Relaxed structures from a DFT study of the reaction O-In(NMe2)2* + H2O → O-In(NMe2)(OH)* + HNMe2 (co-reactant's ligand exchange; following O-H* + In(NMe2)3 → O-In(NMe2)2* + HNMe2; the grafted In is bonded to one O and one OH of the surface) on hydroxylated rutile SnO2(110), with 4.7 terminal OH and 4.7 bridging OH per nm²

They can include metastable forms and reference structures, such as a clean host or a free molecule. Learned potentials proposed many of the starting structures, and made any amorphous part.

A slab (C4H35InN2O108Sn48), relaxed in r2SCAN+rVV10 with the first 90 atoms held:
198
Lattice="11.7086 0 0 4.0184 10.9974 0 0 0 32.5" pbc="T T F"
H 0.828 0.143 6.004
H 3.453 1.976 6.006
H 6.062 3.806 6
H 8.692 5.643 6.003
H 11.317 7.475 6.007
H 13.927 9.304 6.001
O 2.922 1.295 6.444
O 5.537 3.125 6.444
O 8.164 4.962 6.444
O 10.786 6.794 6.445
O 13.402 8.622 6.445
O 4.319 10.459 6.444
H 6.565 1.755 6.693
H 9.187 3.588 6.692
H 11.807 5.422 6.694
H 2.718 7.256 6.695
H 5.341 9.089 6.694
H 7.963 10.921 6.693
O 7.095 1.01 7.107
O 9.716 2.843 7.107
O 12.337 4.676 7.109
O 3.249 6.51 7.108
O 5.871 8.343 7.108
O 8.492 10.176 7.108
O 9.669 0.12 8.24
O 12.29 1.953 8.241
O 3.202 3.786 8.242
O 5.824 5.619 8.24
O 8.445 7.452 8.241
O 11.066 9.284 8.242
Sn 2.659 1.777 8.392
Sn 5.279 3.61 8.392
Sn 7.901 5.443 8.391
Sn 10.522 7.275 8.392
Sn 13.143 9.109 8.392
Sn 4.056 10.942 8.392
Sn 8.5 1.793 8.464
Sn 11.122 3.626 8.466
Sn 2.034 5.459 8.466
Sn 4.655 7.292 8.465
Sn 7.277 9.125 8.466
Sn 9.898 10.958 8.466
O 4.719 1.633 8.638
O 7.339 3.466 8.635
O 9.961 5.299 8.638
O 12.582 7.132 8.639
O 3.494 8.965 8.635
O 6.116 10.798 8.637
O 7.262 0.776 9.745
O 9.883 2.609 9.745
O 12.504 4.442 9.746
O 3.417 6.274 9.745
O 6.038 8.107 9.745
O 8.659 9.94 9.746
O 11.658 0.071 10.449
O 2.571 1.904 10.45
O 5.192 3.738 10.449
O 7.813 5.571 10.449
O 10.434 7.403 10.45
O 13.055 9.236 10.45
Sn 1.314 0.911 11.747
O 5.114 1.058 11.712
Sn 3.936 2.744 11.747
O 7.735 2.891 11.712
Sn 6.556 4.577 11.747
O 10.356 4.724 11.713
Sn 9.178 6.41 11.747
O 12.977 6.557 11.713
Sn 11.799 8.243 11.747
O 3.89 8.39 11.713
Sn 14.42 10.076 11.748
O 6.511 10.223 11.714
Sn 7.173 0.905 11.802
Sn 9.794 2.737 11.802
Sn 12.415 4.57 11.802
Sn 3.328 6.403 11.802
Sn 5.949 8.236 11.802
Sn 8.57 10.069 11.803
O 9.226 0.759 11.857
O 11.847 2.592 11.857
O 2.76 4.425 11.858
O 5.381 6.258 11.858
O 8.002 8.091 11.858
O 10.623 9.924 11.857
O 2.657 1.782 13.054
O 5.278 3.615 13.054
O 7.899 5.448 13.054
O 10.52 7.281 13.055
O 13.141 9.114 13.055
O 4.054 10.947 13.054
O 7.128 0.96 13.848
O 9.742 2.81 13.845
O 12.363 4.644 13.848
O 3.277 6.473 13.845
O 5.91 8.295 13.844
O 8.537 10.127 13.851
O 12.261 1.999 15.034
O 3.174 3.834 15.042
Sn 11.706 0.021 15.104
O 9.65 0.164 15.063
Sn 2.609 1.847 15.1
Sn 8.464 1.843 15.147
Sn 5.222 3.675 15.113
Sn 7.848 5.511 15.098
O 5.791 5.659 15.064
Sn 4.622 7.344 15.138
Sn 10.475 7.345 15.099
O 8.419 7.492 15.059
Sn 7.251 9.177 15.147
Sn 13.1 9.184 15.099
O 11.042 9.326 15.072
Sn 5.842 0.009 15.171
O 4.67 1.692 15.166
O 7.282 3.528 15.189
Sn 11.089 3.676 15.155
O 9.907 5.36 15.186
Sn 13.709 5.51 15.153
O 12.534 7.198 15.185
O 3.451 9.031 15.182
O 6.069 10.852 15.165
O 7.203 0.863 16.449
O 9.821 2.691 16.445
O 3.356 6.383 16.45
O 5.978 8.201 16.443
O 12.446 4.536 16.455
O 8.574 10.031 16.478
O 2.536 1.93 17.126
O 11.676 0.124 17.162
O 5.118 3.76 17.178
O 7.758 5.621 17.153
O 10.405 7.448 17.153
O 13.064 9.279 17.156
O 5.066 1.093 18.313
O 7.687 2.94 18.281
O 10.306 4.784 18.285
O 12.937 6.625 18.315
Sn 6.512 4.59 18.421
Sn 9.15 6.437 18.421
Sn 11.782 8.292 18.417
O 3.887 8.459 18.366
Sn 14.418 10.151 18.426
Sn 1.306 0.987 18.493
Sn 7.124 0.963 18.507
Sn 3.858 2.751 18.501
Sn 9.746 2.801 18.502
Sn 12.376 4.634 18.518
Sn 3.285 6.474 18.5
Sn 5.939 8.257 18.481
O 6.459 10.23 18.493
O 9.191 0.797 18.625
O 11.796 2.654 18.625
O 2.738 4.494 18.646
O 5.36 6.274 18.632
O 7.989 8.098 18.631
O 10.632 9.949 18.592
Sn 8.529 10.136 18.556
O 2.633 1.797 19.76
O 5.315 3.572 19.818
O 7.919 5.398 19.789
O 10.545 7.26 19.798
O 13.19 9.084 19.797
O 15.717 10.991 19.792
H 5.843 2.827 20.221
H 8.445 4.657 20.203
H 11.075 6.517 20.207
H 13.707 8.338 20.201
O 6.879 1.39 20.474
O 9.491 3.242 20.471
O 12.088 5.096 20.477
O 3.107 6.923 20.488
O 5.723 8.291 20.589
O 8.584 10.272 20.567
H 6.273 0.72 20.831
H 5.138 7.533 20.78
H 8.912 2.575 20.869
H 11.486 4.441 20.859
H 2.58 6.236 20.921
H 8.918 9.426 20.889
H 2.705 0.772 21.295
In 4.718 9.956 21.423
H 0.76 2.019 21.673
N 2.137 0.483 22.11
C 1.348 1.666 22.52
H 13.682 10.72 22.523
H 13.315 8.991 22.587
H 2.013 2.472 22.839
H 7.614 10.165 22.843
N 3.62 9.53 23.098
C 13.898 9.795 23.062
C 2.996 0 23.204
H 3.419 7.397 23.23
H 0.687 1.388 23.343
H 3.664 0.797 23.543
C 3.898 8.252 23.733
H 4.974 8.06 23.769
H 6.387 10.68 24.038
H 13.522 9.907 24.089
H 3.531 8.269 24.769

A slab (C4H37InN2O109Sn48), relaxed in r2SCAN+rVV10 with the first 90 atoms held:
201
Lattice="11.7086 0 0 4.0184 10.9974 0 0 0 32.5" pbc="T T F"
H 0.828 0.143 6.004
H 3.453 1.976 6.006
H 6.062 3.806 6
H 8.692 5.643 6.003
H 11.317 7.475 6.007
H 13.927 9.304 6.001
O 2.922 1.295 6.444
O 5.537 3.125 6.444
O 8.164 4.962 6.444
O 10.786 6.794 6.445
O 13.402 8.622 6.445
O 4.319 10.459 6.444
H 6.565 1.755 6.693
H 9.187 3.588 6.692
H 11.807 5.422 6.694
H 2.718 7.256 6.695
H 5.341 9.089 6.694
H 7.963 10.921 6.693
O 7.095 1.01 7.107
O 9.716 2.843 7.107
O 12.337 4.676 7.109
O 3.249 6.51 7.108
O 5.871 8.343 7.108
O 8.492 10.176 7.108
O 9.669 0.12 8.24
O 12.29 1.953 8.241
O 3.202 3.786 8.242
O 5.824 5.619 8.24
O 8.445 7.452 8.241
O 11.066 9.284 8.242
Sn 2.659 1.777 8.392
Sn 5.279 3.61 8.392
Sn 7.901 5.443 8.391
Sn 10.522 7.275 8.392
Sn 13.143 9.109 8.392
Sn 4.056 10.942 8.392
Sn 8.5 1.793 8.464
Sn 11.122 3.626 8.466
Sn 2.034 5.459 8.466
Sn 4.655 7.292 8.465
Sn 7.277 9.125 8.466
Sn 9.898 10.958 8.466
O 4.719 1.633 8.638
O 7.339 3.466 8.635
O 9.961 5.299 8.638
O 12.582 7.132 8.639
O 3.494 8.965 8.635
O 6.116 10.798 8.637
O 7.262 0.776 9.745
O 9.883 2.609 9.745
O 12.504 4.442 9.746
O 3.417 6.274 9.745
O 6.038 8.107 9.745
O 8.659 9.94 9.746
O 11.658 0.071 10.449
O 2.571 1.904 10.45
O 5.192 3.738 10.449
O 7.813 5.571 10.449
O 10.434 7.403 10.45
O 13.055 9.236 10.45
Sn 1.314 0.911 11.747
O 5.114 1.058 11.712
Sn 3.936 2.744 11.747
O 7.735 2.891 11.712
Sn 6.556 4.577 11.747
O 10.356 4.724 11.713
Sn 9.178 6.41 11.747
O 12.977 6.557 11.713
Sn 11.799 8.243 11.747
O 3.89 8.39 11.713
Sn 14.42 10.076 11.748
O 6.511 10.223 11.714
Sn 7.173 0.905 11.802
Sn 9.794 2.737 11.802
Sn 12.415 4.57 11.802
Sn 3.328 6.403 11.802
Sn 5.949 8.236 11.802
Sn 8.57 10.069 11.803
O 9.226 0.759 11.857
O 11.847 2.592 11.857
O 2.76 4.425 11.858
O 5.381 6.258 11.858
O 8.002 8.091 11.858
O 10.623 9.924 11.857
O 2.657 1.782 13.054
O 5.278 3.615 13.054
O 7.899 5.448 13.054
O 10.52 7.281 13.055
O 13.141 9.114 13.055
O 4.054 10.947 13.054
O 7.125 0.969 13.848
O 9.74 2.814 13.846
O 12.359 4.646 13.846
O 3.277 6.475 13.842
O 5.905 8.299 13.845
O 8.531 10.133 13.85
O 12.26 1.999 15.032
O 3.171 3.831 15.038
O 8.42 7.495 15.048
Sn 11.702 0.021 15.109
O 9.648 0.167 15.053
Sn 2.606 1.848 15.099
Sn 8.466 1.845 15.148
Sn 5.222 3.68 15.105
Sn 7.85 5.515 15.099
Sn 13.705 5.509 15.144
O 5.794 5.661 15.058
Sn 4.621 7.345 15.142
Sn 10.473 7.35 15.101
Sn 7.247 9.176 15.143
Sn 13.098 9.188 15.108
O 11.041 9.329 15.064
Sn 5.843 0.012 15.162
O 4.668 1.693 15.172
O 7.283 3.531 15.196
Sn 11.087 3.677 15.154
O 9.909 5.364 15.193
O 12.531 7.201 15.196
O 3.448 9.03 15.186
O 6.068 10.854 15.175
O 7.216 0.846 16.447
O 9.827 2.689 16.447
O 3.353 6.364 16.434
O 5.988 8.193 16.446
O 12.446 4.531 16.454
O 8.589 10.015 16.467
O 2.521 1.942 17.133
O 11.657 0.136 17.167
O 5.117 3.779 17.162
O 7.763 5.649 17.157
O 10.386 7.477 17.162
O 13.042 9.312 17.173
O 5.075 1.111 18.25
O 7.684 2.951 18.257
O 10.299 4.792 18.287
O 12.929 6.627 18.303
O 3.854 8.448 18.29
Sn 6.512 4.606 18.411
Sn 9.146 6.458 18.441
Sn 11.778 8.303 18.428
O 6.464 10.236 18.435
Sn 1.3 0.978 18.493
Sn 7.124 0.973 18.499
Sn 3.865 2.765 18.469
Sn 9.741 2.807 18.5
Sn 12.366 4.641 18.514
Sn 3.275 6.469 18.475
Sn 5.907 8.271 18.49
Sn 8.531 10.138 18.528
Sn 14.432 10.151 18.467
O 9.195 0.802 18.649
O 2.729 4.489 18.65
O 5.348 6.274 18.594
O 11.798 2.655 18.658
O 7.981 8.128 18.71
O 10.604 9.958 18.664
O 2.682 1.763 19.765
O 5.31 3.58 19.799
O 7.91 5.407 19.79
O 10.558 7.252 19.8
O 13.181 9.088 19.805
O 4.077 10.952 19.812
H 5.844 2.84 20.206
H 8.436 4.661 20.199
H 11.089 6.509 20.208
H 13.698 8.35 20.222
H 3.884 0.462 20.441
O 6.893 1.445 20.46
O 9.443 3.248 20.466
O 12.091 5.088 20.479
O 3.109 6.936 20.46
O 5.535 8.299 20.533
O 8.424 10.63 20.523
H 4.785 7.675 20.669
H 8.821 2.598 20.83
H 6.339 0.76 20.865
H 11.476 4.44 20.852
H 2.648 6.232 20.936
H 1.923 1.674 21.355
H 11.281 1.946 21.537
H 7.667 9.959 21.617
In 4.958 10.135 21.577
H 6.997 8.636 22.111
N 1.46 1.254 22.179
O 7.014 9.579 22.326
C 11.901 1.966 22.433
H 13.74 10.648 22.368
H 13.448 8.918 22.561
H 12.099 3.007 22.706
C 13.976 9.783 22.993
H 3.337 0.936 23.084
N 3.699 9.584 23.104
C 2.366 1.355 23.335
H 11.373 1.475 23.252
H 3.604 7.456 23.327
H 2.487 2.402 23.627
C 4.003 8.361 23.817
H 5.083 8.234 23.934
H 13.543 9.956 23.99
H 1.949 0.795 24.173
H 3.569 8.396 24.827

A slab (C4H37InN2O109Sn48), relaxed in r2SCAN+rVV10 with the first 90 atoms held:
201
Lattice="11.7086 0 0 4.0184 10.9974 0 0 0 32.5" pbc="T T F"
H 0.828 0.143 6.004
H 3.453 1.976 6.006
H 6.062 3.806 6
H 8.692 5.643 6.003
H 11.317 7.475 6.007
H 13.927 9.304 6.001
O 2.922 1.295 6.444
O 5.537 3.125 6.444
O 8.164 4.962 6.444
O 10.786 6.794 6.445
O 13.402 8.622 6.445
O 4.319 10.459 6.444
H 6.565 1.755 6.693
H 9.187 3.588 6.692
H 11.807 5.422 6.694
H 2.718 7.256 6.695
H 5.341 9.089 6.694
H 7.963 10.921 6.693
O 7.095 1.01 7.107
O 9.716 2.843 7.107
O 12.337 4.676 7.109
O 3.249 6.51 7.108
O 5.871 8.343 7.108
O 8.492 10.176 7.108
O 9.669 0.12 8.24
O 12.29 1.953 8.241
O 3.202 3.786 8.242
O 5.824 5.619 8.24
O 8.445 7.452 8.241
O 11.066 9.284 8.242
Sn 2.659 1.777 8.392
Sn 5.279 3.61 8.392
Sn 7.901 5.443 8.391
Sn 10.522 7.275 8.392
Sn 13.143 9.109 8.392
Sn 4.056 10.942 8.392
Sn 8.5 1.793 8.464
Sn 11.122 3.626 8.466
Sn 2.034 5.459 8.466
Sn 4.655 7.292 8.465
Sn 7.277 9.125 8.466
Sn 9.898 10.958 8.466
O 4.719 1.633 8.638
O 7.339 3.466 8.635
O 9.961 5.299 8.638
O 12.582 7.132 8.639
O 3.494 8.965 8.635
O 6.116 10.798 8.637
O 7.262 0.776 9.745
O 9.883 2.609 9.745
O 12.504 4.442 9.746
O 3.417 6.274 9.745
O 6.038 8.107 9.745
O 8.659 9.94 9.746
O 11.658 0.071 10.449
O 2.571 1.904 10.45
O 5.192 3.738 10.449
O 7.813 5.571 10.449
O 10.434 7.403 10.45
O 13.055 9.236 10.45
Sn 1.314 0.911 11.747
O 5.114 1.058 11.712
Sn 3.936 2.744 11.747
O 7.735 2.891 11.712
Sn 6.556 4.577 11.747
O 10.356 4.724 11.713
Sn 9.178 6.41 11.747
O 12.977 6.557 11.713
Sn 11.799 8.243 11.747
O 3.89 8.39 11.713
Sn 14.42 10.076 11.748
O 6.511 10.223 11.714
Sn 7.173 0.905 11.802
Sn 9.794 2.737 11.802
Sn 12.415 4.57 11.802
Sn 3.328 6.403 11.802
Sn 5.949 8.236 11.802
Sn 8.57 10.069 11.803
O 9.226 0.759 11.857
O 11.847 2.592 11.857
O 2.76 4.425 11.858
O 5.381 6.258 11.858
O 8.002 8.091 11.858
O 10.623 9.924 11.857
O 2.657 1.782 13.054
O 5.278 3.615 13.054
O 7.899 5.448 13.054
O 10.52 7.281 13.055
O 13.141 9.114 13.055
O 4.054 10.947 13.054
O 7.129 0.962 13.848
O 9.741 2.811 13.845
O 12.361 4.644 13.846
O 3.28 6.474 13.844
O 5.911 8.292 13.847
O 8.535 10.126 13.851
O 12.262 1.998 15.038
O 3.172 3.83 15.041
Sn 11.705 0.019 15.108
O 9.65 0.168 15.061
Sn 2.609 1.845 15.101
Sn 8.464 1.844 15.148
Sn 5.221 3.676 15.111
Sn 7.849 5.511 15.097
Sn 13.707 5.508 15.144
O 5.792 5.659 15.07
Sn 4.624 7.347 15.147
Sn 10.475 7.346 15.097
O 8.419 7.492 15.058
Sn 7.248 9.174 15.146
Sn 13.102 9.187 15.103
O 11.043 9.327 15.073
Sn 5.843 0.009 15.162
O 4.671 1.69 15.168
O 7.281 3.528 15.189
Sn 11.089 3.675 15.153
O 9.909 5.361 15.187
O 12.533 7.2 15.192
O 3.452 9.03 15.176
O 6.07 10.852 15.167
O 9.822 2.692 16.445
O 3.354 6.367 16.436
O 7.2 0.862 16.45
O 12.447 4.531 16.452
O 5.979 8.215 16.457
O 8.578 10.029 16.473
O 2.541 1.918 17.133
O 11.682 0.118 17.169
O 5.118 3.75 17.175
O 7.763 5.624 17.151
O 10.394 7.461 17.153
O 13.067 9.302 17.161
O 5.066 1.085 18.344
O 7.682 2.945 18.266
O 10.302 4.793 18.287
O 12.933 6.621 18.297
O 3.86 8.447 18.301
Sn 6.508 4.599 18.414
Sn 9.145 6.446 18.425
Sn 11.794 8.294 18.399
Sn 1.302 0.985 18.498
Sn 7.132 0.968 18.504
Sn 3.858 2.753 18.499
Sn 9.74 2.808 18.498
Sn 12.37 4.635 18.513
Sn 3.28 6.468 18.478
Sn 5.909 8.269 18.508
Sn 8.542 10.122 18.536
Sn 14.437 10.151 18.465
O 9.201 0.801 18.636
O 11.789 2.658 18.635
O 2.733 4.492 18.644
O 5.35 6.27 18.598
O 10.637 9.951 18.599
O 6.492 10.239 18.551
O 7.975 8.101 18.657
O 2.625 1.817 19.765
O 5.311 3.582 19.815
O 7.913 5.404 19.788
O 10.547 7.28 19.795
O 13.178 9.084 19.796
O 4.063 10.968 19.81
H 5.845 2.845 20.221
H 8.439 4.658 20.197
H 11.076 6.538 20.207
H 13.695 8.349 20.216
O 6.92 1.429 20.471
O 9.451 3.248 20.465
O 12.082 5.107 20.471
O 3.102 6.933 20.462
O 5.53 8.311 20.552
O 8.761 10.187 20.589
H 4.779 7.69 20.692
H 8.84 2.593 20.838
H 9.434 9.519 20.777
H 6.327 0.774 20.868
H 11.472 4.457 20.85
H 2.637 6.229 20.933
H 1.959 1.686 21.314
H 11.325 2.021 21.54
H 7.713 9.929 21.612
In 4.96 10.189 21.571
H 6.941 8.683 22.119
N 1.498 1.294 22.16
O 7.004 9.632 22.305
H 13.744 10.706 22.335
C 11.962 2.038 22.424
H 13.444 8.976 22.525
H 12.188 3.079 22.677
H 3.392 0.965 23.014
C 13.969 9.841 22.964
N 3.689 9.637 23.091
C 2.437 1.405 23.286
H 11.434 1.574 23.259
H 3.588 7.511 23.318
H 2.589 2.458 23.544
C 3.984 8.416 23.81
H 5.062 8.288 23.938
H 13.521 10.017 23.954
H 2.039 0.878 24.154
H 3.54 8.453 24.816

A slab (C4H37InN2O109Sn48), relaxed in r2SCAN+rVV10 with the first 90 atoms held:
201
Lattice="11.7086 0 0 4.0184 10.9974 0 0 0 32.5" pbc="T T F"
H 0.828 0.143 6.004
H 3.453 1.976 6.006
H 6.062 3.806 6
H 8.692 5.643 6.003
H 11.317 7.475 6.007
H 13.927 9.304 6.001
O 2.922 1.295 6.444
O 5.537 3.125 6.444
O 8.164 4.962 6.444
O 10.786 6.794 6.445
O 13.402 8.622 6.445
O 4.319 10.459 6.444
H 6.565 1.755 6.693
H 9.187 3.588 6.692
H 11.807 5.422 6.694
H 2.718 7.256 6.695
H 5.341 9.089 6.694
H 7.963 10.921 6.693
O 7.095 1.01 7.107
O 9.716 2.843 7.107
O 12.337 4.676 7.109
O 3.249 6.51 7.108
O 5.871 8.343 7.108
O 8.492 10.176 7.108
O 9.669 0.12 8.24
O 12.29 1.953 8.241
O 3.202 3.786 8.242
O 5.824 5.619 8.24
O 8.445 7.452 8.241
O 11.066 9.284 8.242
Sn 2.659 1.777 8.392
Sn 5.279 3.61 8.392
Sn 7.901 5.443 8.391
Sn 10.522 7.275 8.392
Sn 13.143 9.109 8.392
Sn 4.056 10.942 8.392
Sn 8.5 1.793 8.464
Sn 11.122 3.626 8.466
Sn 2.034 5.459 8.466
Sn 4.655 7.292 8.465
Sn 7.277 9.125 8.466
Sn 9.898 10.958 8.466
O 4.719 1.633 8.638
O 7.339 3.466 8.635
O 9.961 5.299 8.638
O 12.582 7.132 8.639
O 3.494 8.965 8.635
O 6.116 10.798 8.637
O 7.262 0.776 9.745
O 9.883 2.609 9.745
O 12.504 4.442 9.746
O 3.417 6.274 9.745
O 6.038 8.107 9.745
O 8.659 9.94 9.746
O 11.658 0.071 10.449
O 2.571 1.904 10.45
O 5.192 3.738 10.449
O 7.813 5.571 10.449
O 10.434 7.403 10.45
O 13.055 9.236 10.45
Sn 1.314 0.911 11.747
O 5.114 1.058 11.712
Sn 3.936 2.744 11.747
O 7.735 2.891 11.712
Sn 6.556 4.577 11.747
O 10.356 4.724 11.713
Sn 9.178 6.41 11.747
O 12.977 6.557 11.713
Sn 11.799 8.243 11.747
O 3.89 8.39 11.713
Sn 14.42 10.076 11.748
O 6.511 10.223 11.714
Sn 7.173 0.905 11.802
Sn 9.794 2.737 11.802
Sn 12.415 4.57 11.802
Sn 3.328 6.403 11.802
Sn 5.949 8.236 11.802
Sn 8.57 10.069 11.803
O 9.226 0.759 11.857
O 11.847 2.592 11.857
O 2.76 4.425 11.858
O 5.381 6.258 11.858
O 8.002 8.091 11.858
O 10.623 9.924 11.857
O 2.657 1.782 13.054
O 5.278 3.615 13.054
O 7.899 5.448 13.054
O 10.52 7.281 13.055
O 13.141 9.114 13.055
O 4.054 10.947 13.054
O 7.13 0.961 13.846
O 9.742 2.811 13.845
O 12.363 4.645 13.847
O 3.28 6.473 13.845
O 5.91 8.29 13.847
O 8.534 10.125 13.849
O 12.262 1.998 15.04
O 3.173 3.83 15.042
Sn 11.705 0.019 15.107
O 9.649 0.168 15.061
Sn 2.61 1.845 15.101
Sn 8.464 1.844 15.147
Sn 5.22 3.675 15.114
Sn 7.849 5.51 15.096
Sn 13.709 5.509 15.149
O 5.791 5.658 15.072
Sn 4.622 7.346 15.149
Sn 10.476 7.345 15.097
O 8.42 7.492 15.06
Sn 7.247 9.173 15.146
Sn 13.103 9.186 15.103
O 11.044 9.327 15.072
Sn 5.844 0.009 15.157
O 4.671 1.69 15.168
O 7.28 3.526 15.186
Sn 11.09 3.677 15.153
O 9.909 5.361 15.186
O 12.535 7.199 15.192
O 3.451 9.031 15.174
O 6.071 10.853 15.167
O 7.195 0.864 16.448
O 9.821 2.694 16.443
O 3.355 6.368 16.444
O 12.447 4.531 16.455
O 5.976 8.215 16.455
O 8.582 10.034 16.466
O 2.544 1.924 17.134
O 7.762 5.614 17.146
O 11.681 0.118 17.165
O 5.113 3.745 17.182
O 10.402 7.456 17.152
O 13.07 9.298 17.161
O 7.676 2.942 18.263
O 10.304 4.792 18.287
O 12.934 6.62 18.31
O 3.864 8.449 18.305
O 5.062 1.078 18.376
Sn 6.505 4.6 18.416
Sn 9.143 6.442 18.416
Sn 11.797 8.293 18.401
Sn 1.304 0.985 18.49
Sn 7.133 0.965 18.502
Sn 3.853 2.75 18.514
Sn 9.736 2.809 18.493
Sn 12.372 4.634 18.518
Sn 3.284 6.472 18.492
Sn 5.913 8.278 18.506
Sn 8.547 10.111 18.527
O 6.5 10.248 18.524
Sn 14.438 10.15 18.464
O 9.202 0.801 18.629
O 11.785 2.657 18.639
O 5.354 6.277 18.615
O 7.978 8.096 18.614
O 10.64 9.951 18.587
O 2.734 4.494 18.655
O 2.609 1.817 19.778
O 5.312 3.578 19.822
O 7.911 5.406 19.779
O 10.538 7.286 19.795
O 13.181 9.086 19.799
O 4.062 10.975 19.804
H 5.844 2.842 20.228
H 8.436 4.659 20.19
H 11.062 6.548 20.216
H 13.703 8.351 20.217
O 6.944 1.417 20.476
O 9.419 3.251 20.456
O 12.073 5.084 20.481
O 3.104 6.944 20.472
O 5.603 8.392 20.547
O 8.753 10.066 20.584
H 9.327 9.304 20.747
H 8.783 2.606 20.808
H 11.437 4.447 20.837
H 4.915 7.727 20.751
H 6.405 0.728 20.89
H 2.622 6.246 20.936
H 1.594 1.857 21.247
H 10.946 1.84 21.637
H 7.721 9.962 21.57
In 4.963 10.217 21.568
N 1.242 1.442 22.125
O 7.003 9.931 22.337
H 13.746 10.619 22.432
C 11.628 1.982 22.473
H 13.53 8.873 22.59
H 11.69 3.054 22.691
H 3.235 1.596 22.765
C 14.027 9.752 23.034
H 7.285 10.579 22.987
N 3.757 9.607 23.118
C 2.233 1.768 23.158
H 3.69 7.478 23.295
H 11.247 1.461 23.353
H 2.163 2.823 23.439
H 5.203 8.246 23.815
C 4.118 8.371 23.783
H 13.596 9.886 24.039
H 2.059 1.165 24.053
H 3.751 8.375 24.821
